Computed values

C in Fd-3m, Mg on C's site next to Si on C's site, charge -1, spin 1/2, about Cs symmetry, nucleus: Si with 4 C at 1.83 to 1.94 Å and 1 Mg at 2.22 Å, part of the defect, 1.94 Å from the atom with the most spin by HSE06 (remark: the isotropic part lacks core polarization) → ²⁹Si principal hyperfine coupling constant (smallest in magnitude) 1.66 MHz, ²⁹Si A-tensor principal component of second-largest magnitude 2.59 MHz, largest-magnitude principal value of the ²⁹Si hyperfine tensor -7.99 MHz
reaction Si3H8* → SiH3SiHSiH3* + H* on Si-terminated MnP-type RhSi(011) (axes b < a < c) precovered with 4.4 CH2CHCH2 per nm², slab area 1.58 × 10⁻¹⁴ cm² per cell by rev-vdW-DF2 (remark: this method missed its lab check on clean surfaces' barriers; the layer rearranges into a higher form than its reference, and a lower one may exist; a pose with a barely broken bond is lower; an adsorbed state may be short-lived; the saddle has no imaginary mode on a rigid slab; the barrier may be too low, as DFT didn't follow the whole path) → reverse activation energy relative to the separately adsorbed products 1.69 eV
V_O in a-In-Ga-Zn-O (In:Ga:Zn = 3:2:1), S1 (174-atom structural model) by DD-PBE0 + transition-state theory with r²SCAN prefactors (remark: a learned potential made the glass; not checked against measurements) → log10 of the diffusion pre-exponential factor D0 in cm²/s, charge state +2, 100 to 400 °C 0.1
bixbyite In2O3 in Ia-3, Zn_In–v_In complex, 6-fold O-coordinated In site (mean distance 2.18 Å) and 6-fold O-coordinated In site (mean distance 2.19 Å), total magnetic moment 2 μB for q = 0 and 1 μB for q = -1 by r2SCAN (remark: the host also self-traps holes; such energies were too low in their lab check) → vertical PL energy, valence band hole captured by the defect at q = -1 0.23 eV
the reaction Al(C2H5)I2* → Al(C2H5)I* + I* on Al/Cu-terminated η2-CuAl(001) (axes b < c < a) by harmonic transition-state theory on RPBE//rev-vdW-DF2 → log10 of the forward rate constant in s⁻¹ at 200 °C 8.8, log10 of the forward rate constant in s⁻¹ at 300 °C 9.4, log10 of the forward rate constant in s⁻¹ at 400 °C 9.9, log10(k_rev/s⁻¹) at 300 °C, per site at unit coverages 9.8, log10 of the reactive uptake coefficient per gas-surface collision at T = 300 °C 0.0
amorphous TiSi2O6, one CO molecule, at one cell's lowest site, centred 2.5 Å from the nearest atom of the undisturbed glass, closest contact C to Ti 2.41 Å, at rest by r²SCAN+rVV10 (remark: a learned potential made the glass; bonds of the glass change; counted from a lower form of the glass) → ω_harm of the guest (highest mode, fixed host) 2220 cm-1, rigid-host harmonic frequency ω of guest mode 2 (in descending order of frequency) 340 cm-1, 3rd largest harmonic wavenumber of the guest species with the host immobilized 260 cm-1, 4th highest harmonic frequency from the guest-only partial Hessian 190 cm-1, 5th highest harmonic frequency from the guest-only partial Hessian 170 cm-1, 6th highest harmonic frequency from the guest-only partial Hessian 80 cm-1
GaMe3 adsorbed on GaN(10-10), with one OH on each top Ga and one H on each top N, molecularly adsorbed at 1.01 per nm² by RPBE-D3//r²SCAN+rVV10 (remark: not checked against measurements) → adsorption energy E_ads (negative = exothermic) -0.75 eV
TiSi2 in Cmcm, v_Ti migration, self diffusion, axis setting a<c<b, μ limits from the pure elements or spontaneous vacancy formation, excluding competing compounds by RPBE on r²SCAN geometries (remark: the same calculation in r2SCAN missed its lab check; an upper bound; diffusion in real samples may be far faster) → Ti-rich activation energy for diffusion via equilibrium vacancies 7.54 eV, Si-rich activation energy for diffusion via equilibrium vacancies 6.16 eV
wurtzite BeO, Cd_Be defect by DD-RSH-CAM → nearest-neighbour Cd–O distance, charge state +2 1.98 Å, Cd dopant offset from the lattice site at q = +2 0.08 Å, nearest-neighbour Cd–O distance, charge state +1 1.99 Å, Cd dopant offset from the lattice site at q = +1 0.07 Å, nearest-neighbour Cd–O distance, charge state 0 2.03 Å, Cd dopant offset from the lattice site at q = 0 0.01 Å
reaction Co(iPr-amd)2(g) + 7/18 (CH3)2NNH2(g) → Co(s) + 17/9 HiPr-amd(g) + 7/18 CH3NCH2(g) + 5/18 CH3CN(g) + 1/3 HCN(g), HiPr-amd: N,N'-diisopropylacetamidine, iPr-amd: N,N'-diisopropylacetamidinate by optB88-vdW//rev-vdW-DF2 (remark: this method missed its lab check, putting depositions too far uphill) → reaction energy (electronic) -0.54 eV, Gibbs free energy of reaction at 200 °C and 1 bar partial pressure of each gas -1.99 eV, Gibbs free energy of reaction at 300 °C and 1 bar partial pressure of each gas -2.28 eV, Gibbs free energy of reaction at 400 °C and 1 bar partial pressure of each gas -2.56 eV
ZnSe (F-43m) at a substitutional N doping level of 3.4×10²⁰ cm⁻³ (Se-site dopant fraction x = 1.56%), without spin-orbit coupling, periodic arrangement of neutral dopant atoms, undoped bulk r2SCAN cell dimensions by TASK on r²SCAN geometries (remark: not checked against measurements) → penetration of the Fermi level into the valence band of the impurity-free host with as many holes in a uniform negative background 0.092 eV
WCl4Br → WCl4 + Br (gas phase) by CCSD(T)//ωB97X-D3(BJ) (remark: not checked against measurements; some of this molecule's thresholds have a large triples correction) → bond cleavage energy at 0 K 2.11 eV
LiRh3 in Imm2 by PBEsol (remark: not checked against measurements) → total Fermi surface area, summed over both spins 47.0 Å⁻², ⟨vF⟩ 5.40 ×10⁵ m/s, electronic density of states at the Fermi energy, N(EF) 0.856 states/(eV atom)
a-SiO2 surface at a coverage of 4.1 OH/nm², band of the Hf-N stretch of N bonded to two C and Hf (mixed with the rock of CH3 bonded to C; the higher in wavenumber of 2 such; one mode per cell) at the reacting site before the step O-H* + O-Hf(NEtMe)3* → (O)2Hf(NEtMe)2* + HNEtMe (earlier: Hf(NEtMe)4 binds at O-H and loses NEtMe as HNEtMe), computational cell 1.5 nm² in area by r²SCAN+rVV10 (remark: such values missed their lab check in r2SCAN+rVV10; one small patch, and a learned potential made the glass) → harmonic frequency 584 cm-1, ω_harm (D in place of H) 507 cm-1
diamond cubic Si in Fd-3m, Zn on Si's site next to interstitial Co, net spin 1 μB at charge 0 and 2 μB at charge -1 by HSE06 + one-dimensional multiphonon theory (remark: the spin is unsure; the carrier changes its orbital on the way; from an extrapolated curve; other routes probably dominate; such values missed their lab check badly, and real capture can be far faster) → σn (direct multiphonon, 300 K, q = 0) 1.6e-24 cm², σn (direct multiphonon, 450 K, q = 0) 1.9e-22 cm², Cn (300 K, direct multiphonon capture, defect charge q = 0 before capture) 3.3e-17 cm³/s
aqueous H2O2 with HCl oxidizing the Ge-Ge bond of the germanium model cluster GeH2(OH)-GeH3, extra explicit H2O: 3, etchant: 1 M and preassociated, oxidation: multistep by ωB97M-V/SMD//B3LYP-D4 (remark: this method missed its lab check; no saddle was found, so a constrained structure stands in for it) → Gibbs free energy of the first transition state (Ge-O bond formation) relative to the separated reactants at 25 °C 21.4 kJ/mol
Zn2SnO4 (P4122), with 12.5% of Sn replaced by Ti (1.5 × 10^21 cm^-3), without spin-orbit coupling, periodic arrangement of neutral dopant atoms, undoped bulk r2SCAN cell dimensions by LAK on r²SCAN geometries (remark: the same calculation in HSE06 missed its lab check; other states lie between the host-like edges) → calculated doping-induced change in the separation of the host-like conduction and valence band edges 0.161 eV
monoclinic HfO2 in P21/c, Sc on Hf's site next to Y on Hf's site, charge -1, spin 1/2, about C1 symmetry, nucleus: Y with 7 O at 2.18 to 2.37 Å, part of the defect, 3.63 Å from the atom with the most spin by DD-PBE0 on HSE06 geometries (remark: this charge is never the stable one) → atomic spin population (Voronoi partitioning) -0.001 electrons
gaseous WF6(NMe3), name: hexafluoro(trimethylamine)tungsten by G0W0@ωB97X-D3(BJ)//ωB97X-D3(BJ) (remark: not checked against measurements) → binding energy of occupied level 1, counted from the highest, with levels of like energy grouped 11.6 eV, binding energy of occupied level 2, counted from the highest, with levels of like energy grouped 13.7 eV, binding energy of occupied level 3, counted from the highest, with levels of like energy grouped 13.8 eV, binding energy of occupied level 4, counted from the highest, with levels of like energy grouped 14.1 eV, binding energy of occupied level 5, counted from the highest, with levels of like energy grouped 14.1 eV, binding energy of occupied level 6, counted from the highest, with levels of like energy grouped 14.4 eV
VCl4 + HI → VCl3I + HCl (gas-phase protonolysis) by CCSD(T)//ωB97X-D3(BJ) (remark: the same calculation in ωB97M-V missed its lab check on activation energies; its basis overbinds saddles with such heavy atoms, so the barrier is probably too low) → doublet TS enthalpy relative to isolated reactants (T = 298 K) 65.8 kJ/mol
aqueous oxidation of the Si-Si bond of SiF3-SiH2CH3 (a cluster model of carbon-doped silicon) by H2O2, with 3 extra water molecules treated explicitly, 1 mol L⁻¹ etchant, oxidation via a multistep mechanism by B3LYP-D4/C-PCM (remark: this method missed its lab check) → Gibbs free energy at 25 °C of the upper point relative to the lower point (points taken from the ωB97M-V barrier) 56.0 kJ/mol
Ir(111) slab with a p(2×2) array of O adatoms in threefold fcc positions (¼ monolayer), C atom (bonded to 3 H and N) of intact adsorbed HNEtMe, 0.98 nm⁻² coverage by PBEsol ΔSCF on r²SCAN+rVV10 geometries (remark: its lab check passed, but had no case like this) → BE(C 1s) relative to the Fermi edge with single-line experimental calibration 285.15 eV
Mo2C in Pbcn, Hf migration by the vacancy mechanism, on Mo's site, paired with a vacancy of Mo, axes a < c < b by RPBE on r²SCAN geometries (remark: the same calculation in r2SCAN missed its lab check) → Q at fixed vacancy concentration 2.56 eV
single Cl atom adsorbed on Fe(100) by transition-state theory on r²SCAN+rVV10 with RPBE's prefactor (remark: this method missed its lab check on barriers; only a scale, as the barrier is under 3 kT) → jump rate per path along the easiest diffusion direction at 25 °C 2.3e+11 s⁻¹, jump rate per path along the easiest diffusion direction at 100 °C 3.6e+11 s⁻¹, jump rate per path along the easiest diffusion direction at 250 °C 6.2e+11 s⁻¹, jump rate per path along the easiest diffusion direction at 400 °C 8.3e+11 s⁻¹